Simulation summary

Task: estimate the r2SCAN result for LiSrCu (C2/m, No. 12).
Answer: theoretical E_gap 0.00 eV

Q: What does HSE06 give for Ba3Cu2ScInO5Te2 (I4mm)?
A: The magnetic moment is 0.00 Bohr magnetons per atom.

Task: estimate the RPBE result for the (0001) surface plane of Ti3PtAu2BN2 (P-3m1, No. 164).
Answer: E_ads(F) from RPBE 1.12 eV

Task: estimate the HSE06 result for AgCuZnSiS4 (Pna2_1, No. 33).
Answer: ΔHf -0.67 eV atom⁻¹

Q: What does r2SCAN give for MoSi2 (Pnma, No. 62)?
A: The ΔHf is -0.46 eV atom⁻¹.
Measurements on MoSi2 (I4/mmm) find a formation enthalpy of -31.48 kcal/mol (298 K).

Q: What does r2SCAN give for TaNb (P42/mmc)?
A: The cohesive energy Ec is 7.15 eV atom⁻¹ and the Fermi-level density of states is 0.955 per eV per atom.

Q: What does r2SCAN give for GaSiO3 (P-31m, No. 162)?
A: The incompressibility is 159 GPa.

Task: estimate the r2SCAN result for Mg8Ni15RuIn8 (F-43m, No. 216).
Answer: magnetic moment 0.12 Bohr magnetons per atom

Q: What does r2SCAN+U, quasi-harmonic to first order give for MgNiSiO4 (Imma)?
A: The orientation-averaged CLTE at room temperature calculated with r²SCAN+U is 6.1 ×10⁻⁶ K⁻¹, the average linear CTE (300–1000 K, r2SCAN+U) is 8.0 ×10⁻⁶ K⁻¹, the average Grüneisen parameter at room temperature (r2SCAN+U) is 1.25 and the isochoric thermal pressure coefficient γV at room temperature from r2SCAN with a Hubbard U correction is 3.71 MPa/K.

Task: estimate the r2SCAN result for La2TiIrO6 (P21/c).
Answer: incompressibility 189 GPa

Q: What does r2SCAN give for BiMgZnVO6 (P21/m)?
A: The self-trapping energy for holes is 0.32 eV and the ε_STH − ε_VBM is 0.75 eV.

Q: What does r2SCAN give for the (10-11) surface plane of MgZrAs2 (P6_3mc, No. 186)?
A: The surface formation energy is 0.95 J/m2.

Q: What does HSE06 give for LaMn3(SeO2F)(SeO3)7 (P1, No. 1)?
A: The theoretical E_gap is 2.56 eV.

Task: estimate the r2SCAN result for the (20-1) surface of Ag3Au6Zn (P21/m).
Answer: workfunction 4.61 eV

Task: estimate the r2SCAN result for the (031) surface plane of Co2FeN3 (Imm2, No. 44).
Answer: surface formation energy 1.44 J/m2

Q: What does r2SCAN give for V2W4B2C5 (P-6m2)?
A: The rigidity modulus is 243 GPa and the modulus of elasticity is 596 GPa.

Task: estimate the r2SCAN+rVV10 result for the (001) surface of MgZnAs2 (P212121) (against: TiO2) (remark: about 0.3 eV more on a face of like energy).
Answer: ionization potential (semilocal DFT) 4.32 eV and EA (semi-local DFT) 3.51 eV

Q: What does an optimally tuned hybrid (PBE-based, with a spin-orbit correction) give for ordered Sb2Se1.5S1.5 (Pmc2_1, No. 26)?
A: The theoretical difference between the minimum direct gap and the fundamental gap with the optimally tuned hybrid functional is 0.10 eV.

Q: What does r2SCANh give for In12Ga11Ge2P23 (P3m1, No. 156)?
A: The ΔHf is -0.37 eV atom⁻¹.

Task: estimate the r2SCAN+rVV10 result for Se2S (C2, No. 5).
Answer: magnetic moment 0.00 Bohr magnetons per atom

Task: estimate the HSE06 result for WFeAl2Si2 (Pmma).
Answer: theoretical min. direct gap 0.61 eV

Task: estimate the HSE06 result for KMgZrF7 (P21/c).
Answer: theoretical E_gap 8.43 eV

Q: What does r2SCAN+rVV10 give for CsSc9Hf5S24 (P2/m, No. 10)?
A: The magnetic moment is 0.00 Bohr magnetons per atom.

Q: What does r2SCAN give for LiGeS (R-3m)?
A: The atomic volume is 20.2 Å³/atom.

Q: What does r2SCAN give for the (130) surface plane of ordered Ga0.2Al0.8N (I-4, No. 82)?
A: The surface formation energy is 2.95 J/m2.

Task: estimate the r2SCAN result for CaNb2O4 (Pbcm, No. 57).
Answer: volumetric mass density 5.47 g/cm3 and cohesive energy Ec 6.67 eV atom⁻¹

Q: What does HSE06 give for Bi12NiGa11O48 (Cmmm, No. 65) (remark: the magnetic order is undecided)?
A: The magnetic moment is 0.04 Bohr magnetons per atom.

Task: estimate the r2SCAN result for the (0001) surface of Hf2Au2N (P-3m1).
Answer: workfunction 4.04 eV

Q: What does SCAN give for ordered Ba0.5Sr0.25Ca0.25F2 (I4/mmm, No. 139)?
A: The volumetric mass density is 4.51 g/cm3.

Q: What does r2SCAN give for Co3Rh3Al2 (P4/mmm, No. 123) (remark: the magnetic order is undecided)?
A: The magnetic moment is 0.84 Bohr magnetons per atom.

Task: estimate the r2SCAN result for ZnRuN2 (I-42d, No. 122).
Answer: atomic volume 11.9 Å³/atom

Task: estimate the r2SCAN+rVV10 result for Li8Cd4InSn2SbTe16 (Pm, No. 6).
Answer: incompressibility 27 GPa